First-principles data

[rev-vdW-DF2 with spin-orbit coupling] 4L-MoSe2 in the AbA-BcB-CbC-AcA configuration, sites lettered from the bottom, anions in capitals (remark: not checked against measurements): share of the conduction band minimum on layer 1 from the bottom = 16 %, share of the conduction band minimum on layer 2 from the bottom = 34 %, share of the conduction band minimum on layer 3 from the bottom = 34 %, share of the conduction band minimum on layer 4 from the bottom = 16 %
[HSE06 on r2SCAN geometries] InGaZnO4 (amorphous, low density, 5.53 g/cm³), Ga atom (bonded to 5 O; 3.71 Å from the defect) at an O vacancy (charge +2; the missing O was bonded to 1 Ga and 3 Zn; nearest metals Ga at 2.3 Å, Zn at 2.6 Å, Zn at 3.1 Å, Zn at 3.5 Å and Ga at 3.6 Å) (remark: such values missed their lab check; a learned potential made the glass): quadrupole coupling C_Q of ⁷¹Ga = -11.6 MHz